| crystal | space group | case | theory | remark | result |
|---|---|---|---|---|---|
| tetragonal AgHfZr (100) surface | P4/nmm | slab thickness = 4.6 Å | r2SCAN meta-GGA | - | average nearest-neighbor distance 2.932 Å; slab thickness d between the centres of the outermost atoms 2.998 Å; shortest interatomic distance d_min 2.853 Å |
| rutile ruthenium dioxide (100) surface | - | slab thickness = 4.5 Å | r2SCAN meta-GGA | - | average nearest-neighbor distance 1.892 Å; slab thickness d between the centres of the outermost atoms 3.947 Å; shortest interatomic distance d_min 1.892 Å |
| monoclinic Fe5Pd7 (100) surface | C2/m | slab thickness = 6.6 Å | r2SCAN meta-GGA | - | average nearest-neighbor distance 2.533 Å; slab thickness d between the centres of the outermost atoms 5.619 Å; shortest interatomic distance d_min 2.458 Å |
| Ag | Fm-3m | (311) surface, 7.3 Å film | r2SCAN meta-GGA | - | average nearest-neighbor distance 2.827 Å; slab thickness d between the centres of the outermost atoms 5.948 Å; shortest interatomic distance d_min 2.823 Å |
| orthorhombic SnO (tin monoxide) | P2_12_12_1 | (010) slab, slab thickness = 5.4 Å | HSE06 hybrid DFT | - | average nearest-neighbor distance 2.036 Å; slab thickness d between the centres of the outermost atoms 4.084 Å; shortest interatomic distance d_min 1.947 Å |
| MgY2Se3 | - | (001) film, about 9 Å thick (on the ordered crystal's own axes), with Sc for the outermost Y | DFT (PBEsol) | - | average nearest-neighbor distance 2.673 Å; thickness t measured between outermost atomic centres 5.573 Å; nearest-neighbour distance from a substitution site to the rest of the slab 2.559 Å |
| Ta11Ru | Immm | (001) surface, 20.6 Å film | r2SCAN meta-GGA | - | average nearest-neighbor distance 2.781 Å; slab thickness d between the centres of the outermost atoms 18.38 Å; shortest interatomic distance d_min 2.698 Å |
| tetragonal Al2Au2Sr (100) surface | P4/nmm | slab thickness = 4.4 Å | r2SCAN meta-GGA | - | average nearest-neighbor distance 2.657 Å; slab thickness d between the centres of the outermost atoms 2.622 Å; shortest interatomic distance d_min 2.499 Å |
| rhombohedral La2SbSe (11-20) surface | R-3m | slab thickness = 11.1 Å | r2SCAN meta-GGA | - | average nearest-neighbor distance 3.055 Å; slab thickness d between the centres of the outermost atoms 9.316 Å; shortest interatomic distance d_min 2.957 Å |
| BiInMgSn | - | film with its surfaces parallel to the (110) planes, roughly 7 angstroms thick, using the ordered phase's crystallographic axes, outermost indium atoms replaced by thallium | DFT (PBEsol) | - | average nearest-neighbor distance 3.134 Å; thickness t measured between outermost atomic centres 5.136 Å; nearest-neighbour distance from a substitution site to the rest of the slab 3.350 Å |
| LaIrSbO | P4/nmm | (101) surface, 7.6 Å film | r2SCAN meta-GGA | - | average nearest-neighbor distance 2.423 Å; slab thickness d between the centres of the outermost atoms 7.096 Å; shortest interatomic distance d_min 2.255 Å |
| orthorhombic gadolinium chromite (100) surface | - | slab thickness = 11.0 Å | DFT (PBEsol) | not the ground state | average nearest-neighbor distance 1.995 Å; slab thickness d between the centres of the outermost atoms 10.07 Å; shortest interatomic distance d_min 1.865 Å |
| rhombohedral MgI2 (magnesium iodide) | R-3m | 2D form, 3 monolayers | HSE06+D3 | - | average nearest-neighbor distance 2.917 Å; thickness t measured between outermost atomic centres 17.57 Å; average spacing between neighboring layers 7.122 Å |
| tetragonal NbSeSi | P4/nmm | 2D form, 3 monolayers | r2SCAN+D3(BJ) | - | average nearest-neighbor distance 2.583 Å; thickness t measured between outermost atomic centres 25.15 Å; average spacing between neighboring layers 9.358 Å |
| monoclinic ordered Hf0.5Ti0.5N (100) surface | C2/m | slab thickness = 9.3 Å | r2SCAN meta-GGA | - | average nearest-neighbor distance 2.082 Å; slab thickness d between the centres of the outermost atoms 7.701 Å; shortest interatomic distance d_min 1.963 Å |
| tetragonal O5Sc4 (001) surface | I4/m | slab thickness = 6.5 Å | r2SCAN meta-GGA | - | average nearest-neighbor distance 2.119 Å; slab thickness d between the centres of the outermost atoms 4.745 Å; shortest interatomic distance d_min 2.100 Å |
| tetragonal AgAuSc (100) surface | P4/nmm | slab thickness = 3.5 Å | r2SCAN meta-GGA | - | average nearest-neighbor distance 2.691 Å; slab thickness d between the centres of the outermost atoms 3.173 Å; shortest interatomic distance d_min 2.672 Å |
| trigonal Ag6InSr2 (10-10) surface | P-3m1 | slab thickness = 15.9 Å | r2SCAN meta-GGA | - | average nearest-neighbor distance 2.902 Å; slab thickness d between the centres of the outermost atoms 14.46 Å; shortest interatomic distance d_min 2.729 Å |
| Mg5Rh4Ga2 | P-1 | (001) surface, 14.9 Å film | r2SCAN meta-GGA | - | average nearest-neighbor distance 2.547 Å; slab thickness d between the centres of the outermost atoms 13.64 Å; shortest interatomic distance d_min 2.387 Å |
| trigonal C2Hf3S2Sc (11-20) surface | P3m1 | slab thickness = 8.4 Å | r2SCAN meta-GGA | - | average nearest-neighbor distance 2.292 Å; slab thickness d between the centres of the outermost atoms 7.293 Å; shortest interatomic distance d_min 2.143 Å |
| rhombohedral KS2Sm (11-20) surface | R-3m | slab thickness = 4.1 Å | DFT (PBEsol) | - | average nearest-neighbor distance 2.738 Å; slab thickness d between the centres of the outermost atoms 2.217 Å; shortest interatomic distance d_min 2.617 Å |
| tetragonal Pt2RuSc3 (110) surface | P4/mmm | slab thickness = 7.0 Å | r2SCAN meta-GGA | - | average nearest-neighbor distance 2.724 Å; slab thickness d between the centres of the outermost atoms 4.725 Å; shortest interatomic distance d_min 2.629 Å |
| tetragonal MgSbZr (100) surface | P4/nmm | slab thickness = 10.8 Å | r2SCAN meta-GGA | - | average nearest-neighbor distance 2.933 Å; slab thickness d between the centres of the outermost atoms 9.000 Å; shortest interatomic distance d_min 2.877 Å |
| Ba2CaNbO6 | C2/m | (010) surface, 11.9 Å film | r2SCAN meta-GGA | - | average nearest-neighbor distance 2.156 Å; slab thickness d between the centres of the outermost atoms 11.26 Å; shortest interatomic distance d_min 1.860 Å |